First-principles data

r2SCAN+rVV10 run on hydroxylated wurtzite ZnO(0001) with 5.6 bridging OH/nm², reaction O-H* + O-Sn(NMe2)3* → (O)2Sn(NMe2)2* + HNMe2 (later ligand exchange; following O-H* + Sn(NMe2)4 → O-Sn(NMe2)3* + HNMe2; the grafted Sn is bonded to one O and one OH of the surface), 1.08 nm² cell (remark: the polar slab has an unscreened field) finished: transition-state interatomic distance of the H–N bond made in the reaction = 1.32 Å, TS bond length of the O–H bond that is cleaved = 1.21 Å, TS bond length of the Zn–N bond that is cleaved = 4.11 Å, TS bond length of the Sn–N bond that is cleaved = 2.24 Å, lower limit of the transition-state imaginary frequency = 1117 cm^-1
r2SCAN+rVV10 run on hydroxylated m-ZrO2(-111), OH_br density = 4.5 nm⁻² (br = bridging), reaction O-H* + O-Zr(NMe2)3* → (O)2Zr(NMe2)2* + HNMe2 (later ligand exchange; following O-H* + Zr(NMe2)4 → O-Zr(NMe2)3* + HNMe2; the grafted Zr is bonded to two O of the surface), 1.33 nm² cell finished: transition-state interatomic distance of the H–N bond made in the reaction = 1.35 Å, TS bond length of the O–H bond that is cleaved = 1.18 Å, R(Zr-N) in the transition-state geometry, shorter of the two bonds broken = 2.24 Å, transition-state interatomic distance of the Zr–N bond broken in the reaction, larger of two values = 3.28 Å, lower limit of the transition-state imaginary frequency = 881 cm^-1
r2SCAN+rVV10 run on NH2/NH-terminated β-Si3N4(0001) (6.0 NH2 nm⁻², 6.0 NH nm⁻²), reaction N-Hf(C5H5)(NMe2)2* + NH3 + NH3 → N-Hf(C5H5)(NH2)(NMe2)* + HNMe2 + NH3 (co-reactant's ligand exchange; following N-H* + HfCp(NMe2)3 → N-Hf(C5H5)(NMe2)2* + HNMe2; the grafted Hf is bonded to one NH of the surface), 1.50 nm² cell finished: TS bond distance H-N, shorter of the two bonds formed in the reaction = 1.11 Å, TS bond distance H-N, longer of the two bonds formed in the reaction = 1.44 Å, transition-state interatomic distance of the Hf–N bond made in the reaction = 2.29 Å, R(N-H) in the transition-state geometry, shorter of the two bonds broken = 1.19 Å, transition-state interatomic distance of the N–H bond broken in the reaction, larger of two values = 1.57 Å, TS bond length of the Hf–N bond that is cleaved = 2.35 Å
r2SCAN+rVV10 run on hydroxylated rutile SnO2(110) with 4.7 terminal OH and 4.7 bridging OH per nm², reaction O-H* + SiMe3(NMe2) → O-SiMe3* + HNMe2 (first ligand exchange), 1.29 nm² cell (remark: sensitive to the slab's thickness; the saddle covers only a later part of the step) finished: transition-state interatomic distance of the H–N bond made in the reaction = 1.03 Å, transition-state interatomic distance of the Si–O bond made in the reaction = 2.13 Å, TS bond length of the O–H bond that is cleaved = 3.26 Å, TS bond length of the Si–N bond that is cleaved = 2.00 Å, lower limit of the transition-state imaginary frequency = 97 cm^-1
r2SCAN+rVV10 run on otherwise bare GaN(10-10), reaction CH3* → CH2* + H* (decomposition of an adsorbed fragment; the group's H moves to a surface N atom that is three or more bonds from its site, and its C atom bonds to a surface Ga atom that is two bonds from its site) at two bonded surface atoms (Ga-CH3 and N-H), 1.32 nm² cell finished: transition-state interatomic distance of the H–N bond made in the reaction = 1.39 Å, transition-state interatomic distance of the C–Ga bond made in the reaction = 2.29 Å, TS bond length of the C–H bond that is cleaved = 1.52 Å, lower limit of the transition-state imaginary frequency = 1721 cm^-1
r2SCAN+rVV10 run on bare TiN(100), reaction benzaldehyde → C7H5O* + H* (by C-H scission, with the H going to the surface's N), 1.16 nm² cell finished: dTS(H–N) of the bond formed in the reaction = 1.24 Å, dTS(C–H) of the bond cleaved in the reaction = 1.49 Å, TS imaginary frequency (lower bound) = 1238 cm^-1
r2SCAN+rVV10 run on α-cristobalite SiO2(101) with 4.9 NH2 per nm², reaction N-H* + Zr(NMe2)4 → N-Zr(NMe2)3* + HNMe2 (first ligand exchange), 1.63 nm² cell (remark: the surface is metastable, as it has a lower form) finished: transition-state interatomic distance of the H–N bond made in the reaction = 1.35 Å, transition-state interatomic distance of the Zr–N bond made in the reaction = 2.40 Å, TS bond length of the N–H bond that is cleaved = 1.25 Å, TS bond length of the Zr–N bond that is cleaved = 2.28 Å, lower limit of the transition-state imaginary frequency = 1037 cm^-1
r2SCAN+rVV10 run on H-covered Ge(100)-(2×1) at 1 ML (one H per dimer atom), reaction Ge-H* + Hf(NEtMe)4 → Ge-Hf(NEtMe)3* + HNEtMe (ligand exchange on a hydrogen-ended surface), 1.28 nm² cell finished: transition-state interatomic distance of the H–N bond made in the reaction = 1.47 Å, transition-state interatomic distance of the Hf–Ge bond made in the reaction = 4.51 Å, TS bond length of the Ge–H bond that is cleaved = 1.74 Å, TS bond length of the Hf–N bond that is cleaved = 2.15 Å, lower limit of the transition-state imaginary frequency = 711 cm^-1
r2SCAN+rVV10 run on amorphous InGaZnO4 surface with an OH density of 6.9 nm⁻², reaction O-W(NtBu)2(NMe2)* + H2O → O-W(NtBu)2(OH)* + HNMe2 (co-reactant's ligand exchange; following O-H* + W(NtBu)2(NMe2)2 → O-W(NtBu)2(NMe2)* + HNMe2; the grafted W is bonded to one O and one OH of the surface), 1.16 nm² cell (remark: one patch of a glass that a learned potential made) finished: transition-state interatomic distance of the H–N bond made in the reaction = 1.43 Å, transition-state interatomic distance of the W–O bond made in the reaction = 2.28 Å, TS bond length of the O–H bond that is cleaved = 1.10 Å, TS bond length of the W–N bond that is cleaved = 2.17 Å, lower limit of the transition-state imaginary frequency = 430 cm^-1
r2SCAN+rVV10 run on Si(100)-(2×1), with one OH and one H on each dimer, and every OH on the same side of the row, reaction O-H* + O-Hf(NEtMe)3* → (O)2Hf(NEtMe)2* + HNEtMe (later ligand exchange; following O-H* + Hf(NEtMe)4 → O-Hf(NEtMe)3* + HNEtMe; the grafted Hf is bonded to one O of the surface), 1.18 nm² cell finished: transition-state interatomic distance of the H–N bond made in the reaction = 1.64 Å, transition-state interatomic distance of the Hf–O bond made in the reaction = 2.41 Å, TS bond length of the O–H bond that is cleaved = 1.04 Å, TS bond length of the Hf–N bond that is cleaved = 2.13 Å, lower limit of the transition-state imaginary frequency = 41 cm^-1
r2SCAN+rVV10 run on Si0.5Ge0.5(100)-(2×1), with one H on each dimer atom, reaction Si-H* + SiH(NMe2)3 → Si-SiH(NMe2)2* + HNMe2 (ligand exchange on a hydrogen-ended surface), 1.22 nm² cell (remark: one random arrangement of the alloy) finished: transition-state interatomic distance of the H–N bond made in the reaction = 1.02 Å, transition-state interatomic distance of the Si–Si bond made in the reaction = 2.74 Å, TS bond length of the Si–H bond that is cleaved = 2.53 Å, TS bond length of the Si–N bond that is cleaved = 2.00 Å, lower limit of the transition-state imaginary frequency = 45 cm^-1
r2SCAN+rVV10 run on hydroxylated monoclinic HfO2(001), with 7.6 bridging OH per nm², reaction O-H* + (O)2Hf(NMe2)2* → (O)3Hf(NMe2)* + HNMe2 (later ligand exchange; following O-H* + Hf(NMe2)4 → O-Hf(NMe2)3* + HNMe2 and then O-H* + O-Hf(NMe2)3* → (O)2Hf(NMe2)2* + HNMe2; the grafted Hf is bonded to three O of the surface), 1.06 nm² cell finished: transition-state interatomic distance of the H–N bond made in the reaction = 1.53 Å, transition-state interatomic distance of the Hf–O bond made in the reaction = 2.12 Å, TS bond length of the O–H bond that is cleaved = 1.09 Å, R(Hf-N) in the transition-state geometry, shorter of the two bonds broken = 2.21 Å, transition-state interatomic distance of the Hf–N bond broken in the reaction, larger of two values = 4.45 Å, lower limit of the transition-state imaginary frequency = 465 cm^-1